* Zr4Mo4GeSiC6 [P-6m2]: isotropic Eliashberg theory in r²SCAN T$_{c}$ (iso. Eliashberg, r2SCAN) 23.2 K
* Be$_{10}$O$_{7}$N$_{2}$ [#156]: DD-RSH-CAM calculated band gap E$_{g}$ 7.07 eV
* magnesium indium boride Mg$_{3}$In$_{2}$B$_{2}$ [#187]: DFT (r2SCAN) formation energy per atom -0.11 eV per atom
* Cs$_{2}$RbBi$_{2}$NbV$_{2}$O$_{12}$ [#15]: DFT-PBEsol shear modulus μ 24 GPa, Young's modulus (Y) 60 GPa
* CdIn$_{2}$Sn intermetallic [#123]: DFT (r2SCAN) mean atomic volume 25.6 Å^3/atom
* Cs$_{16}$NaLi$_{7}$Ta$_{8}$O$_{32}$ [#1], (100) slab: DFT (r2SCAN) E$_{surf}$ 0.24 J m⁻²
* Be2GeO4 [I-42d]: DFT (r2SCAN) net spin moment 0.00 Bohr magnetons per atom
* FeCu intermetallic [#123], (100) slab: DFT (r2SCAN) WF 4.43 eV
* HgAs2 [P-3m1]: AMSET without the carriers' screening of phonons (r²SCAN's bands fitted to HSE06's, with spin-orbit coupling) AMSET thermopower at n = 10¹⁹ cm⁻³ and T = 900 K -418 μV K⁻¹
* TlNbI$_{3}$Br$_{2}$Cl [#1]: vdW-DF-cx net spin moment 0.00 Bohr magnetons per atom
* hollandite TiO2 [I4/m]: r²SCAN+U bulk modulus B 116 GPa; vs observed: TiO2 (tetragonal): bulk modulus 210 GPa (single crystal, adiabatic, ultrasonic)
* Li$_{5}$ReOs$_{6}$Rh$_{6}$ intermetallic [#156]: a learned potential, on a structure that the potential relaxed and DFT didn't MLIP-relaxed volume (no DFT relaxation) 13.65 Å^3/atom, MLFF formation energy E$_{form}$ of the MLFF-optimised structure without DFT re-optimisation -0.048 eV per atom, ΔE$_{MLIP}$ vs. competing phases (MLIP-relaxed, not DFT-relaxed) 44 meV atom⁻¹